GGA-PBE predicts that La3YO6 (P3m1, trigonal) (-1% axial strain in the [1-100] direction) (remark: doubtful) has a m_e* of 1.59 m_e. GGA-PBE predicts that ordered Sn0.5Si0.5O2 (P-3m1, trigonal) has a m_e* of 0.42 m_e. GFN1-xTB (tight binding) gives GeSi15 (P3m1) (remark: doubtful: the gap is so narrow that the bands may be inverted) a m_e* of 0.32 m_e. r²SCAN gives Na3CaYSe4 (P-43m, cubic) a m_e* of 0.54 m_e. r²SCAN predicts that LiZn2InSe4 (I-42m) (at 0.5 GPa) has a m_e* of 0.18 m_e. DFT-LDA gives Pb3ZrHf2O9 (Cmmm, orthorhombic) (remark: doubtful) a m_e* of 0.27 m_e. GGA-PBEsol predicts that Mg5HgSTe2Se3 (Cm, monoclinic) has a m_e* of 0.15 m_e. PW91 gives rhombohedral Al4C3 (R-3m) (+1.6% biaxial strain in the (0001) plane) (remark: doubtful) a m_e* of 0.33 m_e.